monoclinic InGa3P3As (#8) | DFT-PBEsol | formation energy -0.31 eV per atom
monoclinic ScGa4Al3N8 (#6) | DFT (LDA) (remark: doubtful: it includes the strain energy of another functional's geometry) | formation energy -1.46 eV per atom
rhombohedral InAlN2 (#160) | PET-MAD-S 1.6+D3(BJ) (machine-learned potential) | formation energy -0.80 eV per atom
Ni8Ge3Si (P-6m2) | LAK (remark: doubtful: it includes the strain energy of another functional's geometry) | formation energy -0.19 eV per atom
orthorhombic Bi2RuFeO6 (#25) | DFT (r2SCAN) (remark: doubtful: it includes the strain energy of another functional's geometry) | formation energy -1.18 eV per atom
Pd2AuAgZn2 (P-6m2) | RPBE (remark: doubtful: it includes the strain energy of another functional's geometry) | formation energy -0.27 eV per atom
CdAl (Fd-3m) | PET-MAD-S 1.6 (machine-learned potential) | formation energy 0.24 eV per atom
orthorhombic Cs2Pt3S2Se2 (#42) | RPBE (remark: doubtful: it includes the strain energy of another functional's geometry) | formation energy -0.65 eV per atom
alpha-cristobalite SiO2 | DFT (LDA) | formation energy -3.02 eV per atom; vs expt.: formation enthalpy -3.142 eV/atom (α-cristobalite, 298 K)
tetragonal LaCoPS (#129) | MACE-MPA-0 (machine-learned potential) | formation energy -1.13 eV per atom
SrNi2Nb2O9 (Aea2) | PBE+U | formation energy -2.29 eV per atom
tetragonal MgHgS2 (#123) | DFT-PBEsol | formation energy -0.73 eV per atom
tetragonal AuAg2 (#139) | MACE-MPA-0 (machine-learned potential) | formation energy -0.02 eV per atom
Al4As3Sb (Cm) | DFT-PBE | formation energy -0.38 eV per atom
hexagonal NbWMoC3 (#187), P-6m2 configuration, 14% heteroatomic pairs | DFT-PBEsol | formation energy -0.23 eV per atom
orthorhombic TiPdSi2 (#47) | PET-OMat-S (machine-learned potential) | formation energy -0.51 eV per atom